crystal	theory	remark	BDE at 0 K [eV]
gas-phase dissociation MoMeF4 → MoF4 + CH3	PBE0-D3(BJ)//ωB97X-D3(BJ)	not checked against measurements	1.82
reaction TaHCl(g) → TaCl(g) + H(g)	r2SCAN-D4//ωB97X-D3(BJ)	not checked against measurements; includes a large, rough spin-orbit shift; a ground state's spin is unsure	3.16